Calculated properties

When Bi2Sn2Ni3 (Cm) is calculated with MACE-MPA-0 (machine-learned potential), the isotropic shear modulus μ (Hill approximation) is 32.78 GPa, the aggregate Young's modulus Y (VRH) is 86.38 GPa, the ν_VRH is 0.317, the polycrystalline longitudinal elastic wave velocity v_l is 3.516 km/s, the aggregate shear-wave velocity V_S is 1.819 km/s and the Debye characteristic temperature from elastic data is 223.7 K.
We ran revPBE on VCaO3 (Pm-3m) (on the lattice of CaSnO3) and found that its net spin moment is 0.20 Bohr magnetons per atom.